Simulation summary

a-Si3N4 with 4.3 NH2/nm² and 4.3 NH/nm², F atom (in F5Mo; bonded to Mo; F-Mo 1.92 Å) of reacted MoF6 (split into F5Mo (on N) and F (on Si)), surface coverage 0.86 nm⁻² by r²SCAN on r²SCAN+rVV10 geometries (remark: one small patch, and a learned potential made the glass; the surface is metastable, as it has a lower form; other products may be lower; less sure, as electrons probably drifted into a level that the hole pulls down) -> Bader charge of F with the core hole (hole charge included) 0.03 e, extra electrons in the adsorbate's Bader volumes with the core hole relative to the ground state (overestimate of charge transfer) 0.35
reaction NbCp(CO)4* → Nb(cyclo[CCHCHCHCH])(CO)4* + H* on Si-terminated NbSi2(10-12) precovered with 15.6 Nb per nm², surface cell area 2.05 nm² by harmonic transition-state theory on optB88-vdW//rev-vdW-DF2 (remark: the same calculation in rev-vdW-DF2 missed its lab check on clean surfaces' barriers; the barrier may be too high, as the path starts above the reactants' lowest state; may be too fast, as any rise to the separated fragments isn't counted) -> log10 of the reaction probability per gas-surface collision at 300 °C 0.0
Ruddlesden-Popper Sr5Ti4O13, (001) film at 0% biaxial strain, space group Ccce by r²SCAN+rVV10 (remark: not checked against measurements) -> average length of the bonds to strontium 2.712 Å, smallest nearest-neighbor distance around Sr 2.474 Å, Sr effective coordination number 10.6, Δr_max(Sr) from the ideal site 0.02 Å, average length of the bonds to titanium 1.951 Å, smallest nearest-neighbor distance around Ti 1.945 Å
a-InGaZnO4 (cooling rate 3 K/ps), O atom (bonded to 3 In and 1 Zn; 3.96 Å from the defect) at interstitial H (charge -1; as a hydroxyl; nearest metals Ga at 2.4 Å, In at 2.5 Å, In at 2.8 Å, In at 3.2 Å and Zn at 3.3 Å) by r2SCAN (remark: such values missed their lab check; a learned potential made the glass; it may ionize in a larger cell; metals trap two of the electrons, and in HSE06 such forms are almost never as stable as charge +1; includes a lasting rearrangement of the glass) -> ¹⁷O quadrupole coupling constant (C_Q) 4.82 MHz, quadrupolar asymmetry parameter η_Q 0.52
α-cristobalite SiO2(101) with a surface Si–CH3 density of 4.9 nm⁻², Al atom (bonded to 3 Cl, and to O of the surface) of intact adsorbed AlCl3, surface coverage 0.61 nm⁻² by HSE06 ΔSCF on r²SCAN+rVV10 geometries (remark: its lab check passed, but had no case like this; its calibration, in a metal, may not carry over) -> Al 2p3/2 binding energy (referenced to the vacuum level of the adsorbate-free surface, calibrated to one measured line) 80.18 eV
bare r-GeO2(110) (r = rutile), etch step *Ge + *OH + HF(g) → *Ge-F + H2O(g) (HF turning OH into H2O; once the site has reacted with 1 HF), 1.07 nm² surface cell by ωB97M-V//r²SCAN+rVV10 (remark: not checked against measurements; sensitive to the slab's thickness) -> activation energy from the adsorbed state 0.18 eV, transition-state energy relative to the separated reactants -0.42 eV, E_TS − E_products(ads) 0.17 eV
MgCp2 adsorbed on chlorinated monoclinic HfO2(-111), with 2.3 terminal Cl and 6.9 bridging Cl per nm², undissociated, 0.76 molecules/nm² by RPBE-D3//r²SCAN+rVV10 (remark: not checked against measurements) -> E_slab+ads − E_slab − E_ads,free -0.45 eV
In-Zn-O in the amorphous phase (In:Zn at. ratio 1:1), Zn atom (bonded to 4 O; 3.29 Å from the defect) at interstitial H (charge -1; as a hydroxyl; nearest metals In at 2.3 Å, In at 2.7 Å, Zn at 2.8 Å, In at 2.8 Å and Zn at 3.0 Å) by r2SCAN (remark: such values missed their lab check; a learned potential made the glass; it may ionize in a larger cell; metals trap two of the electrons, and in HSE06 such forms are almost never as stable as charge +1; includes a lasting rearrangement of the glass) -> ⁶⁷Zn NQCC (C_Q) 16.4 MHz, quadrupolar asymmetry parameter η_Q 0.71
La-doped wurtzite Al0.67Sc0.33N with La on 2.08% of cation sites, zero stress, single Al31Sc16LaN48 SQS, homogeneous polarization switching via the nonpolar h-BN-like phase by HSE06 on r²SCAN+rVV10 geometries (remark: not checked against measurements) -> switching barrier E_b 105.2 meV per formula unit
a-InGaZnO (In:Ga:Zn = 1:2:1), O atom (bonded to 1 In, 1 Ga and 1 Zn; 3.70 Å from the defect) at an O vacancy (charge 0; the missing O was bonded to 3 In; nearest metals In at 1.8 Å, In at 2.0 Å, In at 2.6 Å, Ga at 3.4 Å and Ga at 4.0 Å) by r2SCAN (remark: such values missed their lab check; a learned potential made the glass; includes a lasting rearrangement of the glass) -> ¹⁷O quadrupole coupling constant (C_Q) 4.90 MHz, quadrupolar asymmetry parameter η_Q 0.43
aluminum [#225], (111) cleavage through a layer of substitutional Cu on Al sites, copper sheet concentration 3.63/nm², equivalent to 1 in every 4 primitive planar cells, neutral supercell, split at an interlayer distance of 2.30 Å by r²SCAN+rVV10 on r²SCAN geometries (remark: the same calculation in r2SCAN missed its lab check) -> change in relaxed work of separation per Cu atom (bulk-to-surface segregation energy, negative if embrittling) 0.08 eV, relative change in relaxed cleavage energy compared with the pristine crystal 2.1 %
initially bare TiN(100) after substitution of 2.8 N/nm² by O, 0.71 nm² surface cell by rev-vdW-DF2//r²SCAN+rVV10 -> work function 3.03 eV, change in work function from the unmodified surface -0.15 eV
reaction Al(hfac)(CH3)* → Al(CH3)* + hfac* on Ru(0001), hfac: hexafluoroacetylacetonate by optB88-vdW//rev-vdW-DF2 (remark: this method puts whole depositions too far uphill) -> reaction energy with each species adsorbed separately 1.12 eV
H-terminated Si(001)-(2×1), neutral Bi atom on Si's site, 2.36 nm² supercell by HSE06-D3(BJ)//r²SCAN+rVV10 (remark: its k-points omit Γ, so the gap may be too wide; the dopant has lost some of that site's bonds) -> calculated gap of the thin slab with its surface states (with Bi in the top atomic layer) 1.45 eV, highest occupied level of the slab (with Bi in the top atomic layer, relative to vacuum) -5.18 eV, lowest unoccupied level of the slab (with Bi in the top atomic layer, relative to vacuum) -3.74 eV
Ga-Zn-O in the amorphous phase (Ga:Zn at. ratio 1:5), O atom (bonded to 1 Ga and 2 Zn at 1.78 to 1.91 Å), quenched, defect-free, sample ID 1 by r²SCAN with semicore states (remark: such values missed their lab check; a learned potential made the glass) -> ¹⁷O quadrupole coupling constant (C_Q) 4.42 MHz
Mo [Im-3m], randomly placed interstitial B atoms, 6.0 per 100 lattice sites by PBEsol -> typical B–B nearest-neighbor distance 3.88 Å, typical distance d(B–Mo) to the closest Mo atom 2.00 Å, typical Mo–Mo nearest-neighbor distance 2.64 Å